First-principles data

SiO2 on (001) silicon (model 3), Si atom (bonded to 2 O at 1.63 to 1.64 Å and 2 Si at 2.28 to 2.33 Å; 1.8 Å from the defect's centre; 0.8 Å into the Si from the interface) at a regular Si-Si bond with added H (charge +1; 1.1 Å into the Si from the interface) in a stack
functional: HSE06 ΔSCF
remark: atoms' shifts narrowly missed their lab check; one small model of the interface; the named bond stays whole, and another breaks; the frozen core made Si's shifts 12% too large in test molecules
EB(Si 2p, with defect) − EB(Si 2p, same atom without defect): 0.49 eV